{"formula": "Al4PAs3", "sg": "Amm2", "xc": "PBEsol0", "calculated minimum vertical band gap [eV]": 2.807}
{"formula": "O7 Sn1 Zn6", "sg": "Imm2", "xc": "PBE", "calculated band gap Eg [eV]": 0.00}
{"formula": "KNi2In9", "sg": "P6/mmm", "case": "+2% biaxial strain in the (11-20) plane, other dimensions held", "xc": "PBEsol", "mean density of states in a window of roughly ±0.4 eV centred on EF [states/eV per atom]": 0.356, "elastic strain energy [meV atom⁻¹]": 6.386, "mean in-plane normal stress in the tension-positive convention [GPa]": 2.099}
{"formula": "Al1 As4 In3", "sg": "Pmm2", "xc": "r2SCAN+D3(BJ)", "S-wave velocity of the polycrystalline material [km s⁻¹]": 2.500, "Debye temperature ΘD from the average sound velocity [K]": 278.2}
{"formula": "B1 Re3", "sg": "Cmcm", "case": "under 10 GPa pressure", "xc": "LAK", "mean density of states in a window of roughly ±0.2 eV centred on EF [states/eV per atom]": 0.505}
{"formula": "SnSi7C8", "sg": "P3m1", "xc": "PBE", "V/N [Å³ per atom]": 11.2}
{"formula": "RbCuMnF6", "sg": "P-1", "xc": "PBE+U", "magnetization M [μ_B/atom]": 0.00}
{"formula": "TiSnSe4", "sg": "P3m1", "case": "at 1.5 GPa", "xc": "r²SCAN", "remark": "doubtful: the gap is so narrow that the bands may be crossed or inverted", "calculated minimum vertical band gap [eV]": 0.362}